Simulation summary

Formula & Symmetry & Case & Method & Remark & Formation energy [eV per atom] \\
\hline
α-OsP4 & P21/c & - & r2SCAN & - & -0.45 \\
Ca4Pd3AuAl4Ge4 & R3m & - & PBEsol & - & -0.61 \\
KScSeTe & R3m & - & PBEsol & - & -1.42 \\
TiAlBr2Cl4 & P-1 & - & MACE-MPA-0 (machine-learned potential) & - & -1.43 \\
La3NPSb & P21/m, No. 11 & - & r²SCAN+SOC & doubtful: it includes the strain energy of another functional's geometry & -1.58 \\
Cs2I3BrF2 & I4mm, No. 107 & - & PBEsol+D3(BJ) & doubtful: it includes the strain energy of another functional's geometry & -1.65 \\
ZnCd3S3Te & Cm, No. 8 & - & LDA & doubtful: it includes the strain energy of another functional's geometry & -0.54 \\
Ti2SnPtSe8 & C2/m & sheet, 1 layer & rev-vdW-DF2 & doubtful: it includes the strain energy of another functional's geometry & -0.57 \\
CaIrGaAl & R3m & - & PBEsol & - & -0.58 \\
SnWS4 & C2/m, No. 12 & 2D sheet, 1-layer slab & LDA & doubtful: it includes the strain energy of another functional's geometry & -0.40 \\
Sr2TeBr2 & R-3m, No. 166 & - & optB88-vdW & - & -2.20 \\
Zn4Pt5Mg & P4/mmm, No. 123 & - & WC & doubtful: it includes the strain energy of another functional's geometry & -0.62 \\